{"formula": "Cu2NiF8", "sg": "No. 14", "xc": "HSE06 hybrid DFT", "maximum absolute local magnetic moment on Ni (atomic-sphere integration) [μ_B]": 1.74}
{"formula": "Li2MnF4", "sg": "No. 95", "xc": "HSE06 hybrid DFT", "maximum absolute local magnetic moment on Mn (atomic-sphere integration) [μ_B]": 4.22}
{"formula": "Na2CaMnAl2(PO4)2(OH)2F4", "sg": "No. 2", "xc": "HSE06 hybrid DFT", "maximum absolute local magnetic moment on Mn (atomic-sphere integration) [μ_B]": 4.31}
{"formula": "AgS2O6F2", "sg": "No. 2", "xc": "HSE06 hybrid DFT", "maximum absolute local magnetic moment on Ag (atomic-sphere integration) [μ_B]": 0.59}
{"formula": "KLi2SnF8", "sg": "No. 2", "xc": "HSE06 hybrid DFT", "maximum absolute local magnetic moment on F (atomic-sphere integration) [μ_B]": 0.48}
{"formula": "SrCaMnTiO6", "sg": "No. 4", "xc": "HSE06 hybrid DFT", "maximum absolute local magnetic moment on Mn (atomic-sphere integration) [μ_B]": 2.56}
{"formula": "Sr2MgTaO6", "sg": "No. 225", "xc": "HSE06 hybrid DFT", "maximum absolute local magnetic moment on O (atomic-sphere integration) [μ_B]": 0.18}
{"formula": "Ca3LaMn2Ir2O12", "sg": "No. 1", "xc": "HSE06 hybrid DFT", "maximum absolute local magnetic moment on Mn (atomic-sphere integration) [μ_B]": 3.33, "maximum absolute local magnetic moment on Ir (atomic-sphere integration) [μ_B]": 0.80, "maximum absolute local magnetic moment on O (atomic-sphere integration) [μ_B]": 0.15}
{"formula": "MnAlTeO6", "sg": "No. 15", "xc": "HSE06 hybrid DFT", "maximum absolute local magnetic moment on Mn (atomic-sphere integration) [μ_B]": 3.44}
{"formula": "Cu2Mg3(AsO4)3", "sg": "No. 15", "xc": "HSE06 hybrid DFT", "maximum absolute local magnetic moment on Cu (atomic-sphere integration) [μ_B]": 0.75}
{"formula": "InVF6", "sg": "No. 163", "xc": "HSE06 hybrid DFT", "maximum absolute local magnetic moment on V (atomic-sphere integration) [μ_B]": 1.56}
{"formula": "FeGeF4", "sg": "No. 31", "xc": "HSE06 hybrid DFT", "maximum absolute local magnetic moment on Fe (atomic-sphere integration) [μ_B]": 3.38}
{"formula": "BaCu4VO(PO4)4", "sg": "No. 90", "xc": "HSE06 hybrid DFT", "maximum absolute local magnetic moment on Cu (atomic-sphere integration) [μ_B]": 0.76, "maximum absolute local magnetic moment on V (atomic-sphere integration) [μ_B]": 0.72}
{"formula": "TiTa2Se2S4", "sg": "P3m1", "xc": "HSE06 hybrid DFT", "maximum absolute local magnetic moment on Ta (atomic-sphere integration) [μ_B]": 0.39}
{"formula": "Ag4AuF5", "sg": "No. 71", "xc": "HSE06 hybrid DFT", "maximum absolute local magnetic moment on Ag (atomic-sphere integration) [μ_B]": 0.26}
{"formula": "FeInF5", "sg": "No. 71", "xc": "HSE06 hybrid DFT", "maximum absolute local magnetic moment on Fe (atomic-sphere integration) [μ_B]": 3.38}